Computed values

compound & space group & system & functional & remark & result \\
\hline
orthorhombic perovskite lanthanum gallate & - & Se_Ga center, 1 in 8 & GGA-PBEsol & - & total spin moment per cell 1 μB; maximum local spin moment 0.292 μB \\
Ti₂TaW₃N₆ & No. 25 & - & SCAN+rVV10 & - & density of states within about 0.4 eV of the Fermi energy 0.203 states/eV per atom \\
Ta3Mo2Rh & - & (010) film, about 13 Å thick ({110} on the underlying cubic axes), with Mn for the outermost Mo & r²SCAN & - & density of states within about 0.2 eV of the Fermi energy 0.723 states/eV per atom \\
V₃W₃Mo & No. 2 & - & HSE & doubtful: it includes the strain energy of another functional's geometry & enthalpy of formation -0.1 eV atom⁻¹ \\
YClBr₂ & No. 12 & Se_Br center, 1 in 16 & HSE06+D3(BJ) & doubtful: it includes the strain energy of another functional's geometry & energy of substitution 2.6 eV \\
Ga₄AlAs₅ & No. 82 & - & r²SCAN & - & a-axis length 8.960 Å; unit-cell parameter c 5.669 Å \\
MgCdTe2 & Cm & (010) surface, 9.2 Å film & BLYP & - & ionisation energy 5.2 eV \\
In₃BAs₂Sb₂(010) surface & No. 8 & 10.5 Å film & GGA-PBEsol & - & γ_surf 0.4 J m-2 \\
TaNbW4 & P-3m1 & (11-20) surface, 6.8 Å film & MACE-MPA-0 (machine-learned potential) & - & γ_surf 3.0 J m-2 \\
Al₃GaSi₂O₁₀ & No. 8 & - & GGA-PBEsol & - & enthalpy of formation -2.7 eV atom⁻¹ \\
InGaBP₃ & No. 8 & - & PET-OMAD-S+D3(BJ) (machine-learned potential) & - & enthalpy of formation -0.2 eV atom⁻¹ \\
Ag₂CrGaO₄ & No. 12 & - & LDA & - & maximum local spin moment 2.601 μB \\